Computed values

| Crystal | Symmetry | Case | Method | Remark | Result |
|---|---|---|---|---|---|
| Zn2GaAl3O8 | Cm | on the lattice of Zn2InAl3O8 | r²SCAN | - | calculated direct band gap 2.716 eV |
| NbNi4 | R-3m | - | r²SCAN | - | a-axis length 2.602 Å; lattice parameter c 31.19 Å; mass density 8.928 g cm⁻³; average nearest-neighbour interatomic distance 2.485 Å |
| C16H22Br6F2N2Si | P-1 | - | HSE06+D3 | doubtful | hole effective mass mh* harmonically averaged over directions 5.448 m₀ |
| Ti4CrMoCo2 | P4/mmm | - | GGA-PBEsol | - | elastic stiffness constant C13 121.4 GPa; elastic stiffness constant C33 306.4 GPa; elastic stiffness constant C44 63.98 GPa; maximum spin magnetic moment on a single atom 0.256 μB; ν_VRH 0.344; speed of sound (longitudinal, polycrystalline) 6.208 km/s |
| MgGaSiN3 | Cc | under biaxial strain of +1% in the (001) plane | HSE | - | longest Si bond length in the first coordination shell 1.773 Å; relative change in the (001) interplanar spacing -0.614 % |
| Tl2RuCl2Br4 | C2/m | - | HSE | - | calculated VBM–CBM gap 1.1 eV |
| Na2VS2F | C2/m | - | HSE | - | V/N 16 Å³/atom |
| X2 phase Y2SiO5 | - | under biaxial strain of -2% in the (001) plane | r²SCAN | - | electron effective mass 0.60 m₀ |
| NiCrSb2 | P63/mmc | - | SCAN | not the ground state | density of states within about 0.2 eV of the Fermi energy 0.565 states/eV per atom; spin polarization near EF 9.87 %; maximum spin magnetic moment on a single atom 3.750 μB |
| VAg5 | P2/m | at a pressure of 1.5 GPa | GGA-PBEsol | - | net magnetization 0.0 μ_B/atom |
| Au2InSn | P4/mmm | - | r²SCAN | - | density of states within about 0.2 eV of the Fermi energy 0.391 states/eV per atom; elastic stiffness constant C11 86.81 GPa; elastic stiffness constant C12 75.08 GPa; elastic stiffness constant C13 75.28 GPa; elastic stiffness constant C33 87.92 GPa; elastic stiffness constant C44 -10.91 GPa |
| Sn3GeO8 | Pmmm | - | GGA-PBEsol | - | calculated VBM–CBM gap 0.7 eV |
| Ge7Si | P-4m2 | -2.4% biaxial (001) strain at constant perpendicular cell length | r²SCAN | - | calculated VBM–CBM gap 0.6 eV |
| Sc2S2Se | Immm | - | GLLB-SC | - | hole effective mass mh* harmonically averaged over directions 0.401 m₀ |
| TaCu2 | I4/mmm | - | MACE-MPA-0 (machine-learned potential) | - | V/N 14 Å³/atom |
| Au4Zn2Al | I4/mmm | +2.4% biaxial strain in the (001) plane | r²SCAN | - | a-axis length 6.152 Å; lattice parameter c 6.343 Å; mass density 13.08 g cm⁻³; average nearest-neighbour interatomic distance 2.692 Å; shortest Zn–neighbor distance in the first coordination shell 2.692 Å; longest Zn bond length in the first coordination shell 2.692 Å |
| MgCdZn4O6 | P3 | -1.5% biaxial strain in the (0001) plane | HSE | - | calculated direct band gap 2.543 eV; E_strained − E_unstrained 3.861 meV per atom; half-trace of the in-plane stress tensor (compression negative) -3.170 GPa |
| Ba6Re2N6O | R-3 | under biaxial strain of -0.8% in the (0001) plane | SOGGA | - | net magnetization 0.0 μ_B/atom |
| PdTe | P6_3mc | - | r²SCAN | - | density of states within about 0.2 eV of the Fermi energy 0.817 states/eV per atom; energy difference ΔE with respect to the P63/mmc phase 201.4 meV per atom |
| L12 Fe3Ga | - | +0.75% uniaxial strain parallel to [111] | GGA-PBEsol | - | net magnetization 1.7 μ_B/atom |
| TaCu | Pm-3m | - | LDA | without LO-TO splitting | ω_max(Γ) 150 1/cm |
| CuIn3As2S2 | P-4m2 | - | GGA-PBEsol | without LO-TO splitting | ω_max(Γ) 293 1/cm |
| Cd6TeS5 | P31m | - | GGA-PBEsol | - | Debye temperature (elastic) 203.1 K |
| AuS2TaO7 | Cmcm | at the lattice parameters of AgS2TaO7 | r2SCAN+D3(BJ) | - | median optical transition energy E_med 7.530 eV |
| hexagonal Ga2S3 | P61 | - | r²SCAN | - | electron effective mass 0.28 m₀ |
| Cu4Ca2SiGeS8 | Amm2 | - | HSE12s | - | calculated VBM–CBM gap 2.8 eV |
| Cd3Be2STe4 | Cm | +3% shear deformation between [010] and [100] | r²SCAN | - | E_strained − E_unstrained 1.277 meV per atom; shearing stress (τ) 0.494 GPa |
| HgZn3STe3 | R3m | under biaxial strain of -0.75% in the (0001) plane | MS-B86bl | - | E_strained − E_unstrained 1.034 meV per atom; half-trace of the in-plane stress tensor (compression negative) -0.671 GPa |
| LiAlS2 | R-3m | - | GGA-PBEsol | doubtful: the cell is unstable against strain in DFT | elastic stiffness constant C11 112.4 GPa; elastic stiffness constant C12 30.31 GPa; elastic stiffness constant C13 20.36 GPa; elastic stiffness constant C33 189.5 GPa; elastic stiffness constant C44 -17.62 GPa |
| LiFeS2 | I-42d | - | HSE | - | net magnetization 0.0 μ_B/atom |
| Co5AuAgIn5 | Cm | - | GGA-PBEsol | - | mean distance between the cobalt site and the 10 closest atoms 2.628 Å |
| La4Au3Pb | Pmm2 | - | WC | - | density of states within about 0.2 eV of the Fermi energy 0.964 states/eV per atom |